{"compound": "rhombohedral Mo1 Se10 Ta3 V1", "space_group": "R3m", "method": "r²SCAN+rVV10", "Ta 5d partial density of states at the Fermi level per eV per Ta atom": 1.02, "V 3d partial density of states at the Fermi level per eV per V atom": 0.26, "Mo 4d partial density of states at the Fermi level per eV per Mo atom": 0.11, "Se 4p partial density of states at the Fermi level per eV per Se atom": 0.11}
{"compound": "hexagonal Cr1 P1", "space_group": "P6_3/mmc", "method": "r²SCAN", "Cr 3d partial density of states at the Fermi level per eV per Cr atom": 0.62, "P 3p partial density of states at the Fermi level per eV per P atom": 0.17}
{"compound": "AuCu3-type ScGa3", "method": "r²SCAN", "Sc 3d partial density of states at the Fermi level per eV per Sc atom": 0.55, "Ga 4s partial density of states at the Fermi level per eV per Ga atom": 0.13, "Ga 4p partial density of states at the Fermi level per eV per Ga atom": 0.24}
{"compound": "cubic Ca1 Ir1 Pd1 Y1", "space_group": "F-43m", "method": "r²SCAN", "Ca 3d partial density of states at the Fermi level per eV per Ca atom": 0.12, "Y 4d partial density of states at the Fermi level per eV per Y atom": 0.21, "Ir 5d partial density of states at the Fermi level per eV per Ir atom": 0.096, "Pd 4d partial density of states at the Fermi level per eV per Pd atom": 0.079}